First-principles data

When Pd$_2$Co$_6$B in No. 123 is calculated with DFT (r2SCAN), the maximum local magnetic moment is 2.19 μB, the μ_0M_s is 1.25 T, the absolute spin polarisation at the Fermi level is 58 % and the energy advantage of parallel spin alignment over the best alternative arrangement is 11 meV per magnetic atom.
When PmUSn3 in Pmmn is calculated with DFT (r2SCAN), the heat of formation is -0.54 eV atom⁻¹.
When perovskite YTiO3 in Pnma (double counting: following, bands: pbesol, kelvin: 600) is calculated with PBEsol+DMFT at 600 K, paramagnetic, the DMFT band gap in the paramagnetic phase is 0.7 eV, the largest dynamically screened local magnetic moment along a single axis in the paramagnetic phase (DMFT) is 0.90 μB and the largest instantaneous local magnetic moment along one axis from DMFT is 1.32 μB. Measurements on YTiO3 (perovskite, Pnma) find a band gap of 1.0 eV (Mott insulator).
When Be$_2$Cu$_3$O$_5$ in No. 131 is calculated with hybrid DFT (HSE06), the cell volume per atom is 9.1 A^3/atom.
When Hg$_3$TlO$_2$F$_3$ in No. 186 is calculated with r²SCAN+rVV10, the energy relative to competing phases is 81 meV/atom.
We ran DFT (r2SCAN) on CdBaPF in No. 129 and found that its bulk modulus is 53 GPa.
When AlBiO$_3$ in No. 8 is calculated with optB86b-vdW, the mass density is 7.91 g/cm³ and the energy relative to competing phases is 28 meV/atom. In the lab, AlBiO3 (perovskite, R3c) shows a density of 8.201 g/cm³ (from unit-cell volume).
We ran r²SCAN+rVV10 on MnSnS2 in Pmn21 and found that its cell volume per atom is 22.8 A^3/atom.